DFT results

Q: What does r²SCAN give for Ga₂Ir₂LaY (P-3m1)?
A: The average interband ε₂ between 800 and 2500 nm is 31.

Task: estimate the r²SCAN result for Ti2WSi6 (C222).
Answer: average interband ε₂ between 800 and 2500 nm 23

Q: What does r²SCAN give for pašavaite (Pb₂Pd₃Te₂)?
A: The average interband ε₂ between 800 and 2500 nm is 26.

Task: estimate the r²SCAN result for CaPd₁₂ (P6/mmm).
Answer: average interband ε₂ between 800 and 2500 nm 43

Task: estimate the r²SCAN result for Ti2Ni2Sb (P4/mbm).
Answer: average interband ε₂ between 800 and 2500 nm 42

Task: estimate the r²SCAN result for AlPt₂V (P4/mmm).
Answer: average interband ε₂ between 800 and 2500 nm 31

Task: estimate the r²SCAN result for SSc₆Te₂ (C2/m).
Answer: average interband ε₂ between 800 and 2500 nm 28

Q: What does r²SCAN give for Al₄Ge₂Mo₃ (C2)?
A: The average interband ε₂ between 800 and 2500 nm is 23.

Q: What does r²SCAN give for ordered Hf₀.₇₅Zr₀.₂₅Pd₃ (P4/mmm)?
A: The average interband ε₂ between 800 and 2500 nm is 8.5.

Q: What does r²SCAN give for Rh₃Zn₂Zr₂ (C2/m)?
A: The average interband ε₂ between 800 and 2500 nm is 31.

Q: What does r²SCAN give for CuIn₂Pd₉ (P4/mmm)?
A: The average interband ε₂ between 800 and 2500 nm is 46.

Q: What does r²SCAN give for AlC₂Hf₄S (P-6m2)?
A: The average interband ε₂ between 800 and 2500 nm is 29.

Q: What does r²SCAN give for CoLa₈Ni₂Ru (P2/m)?
A: The average interband ε₂ between 800 and 2500 nm is 35.

Q: What does r²SCAN give for In₅Sr₃ (Cmcm)?
A: The average interband ε₂ between 800 and 2500 nm is 24.

Q: What does r²SCAN give for CaCoMnP₂ (I-4m2)?
A: The average interband ε₂ between 800 and 2500 nm is 22.

Task: estimate the r²SCAN result for NiRhSnTi (I-4m2).
Answer: average interband ε₂ between 800 and 2500 nm 29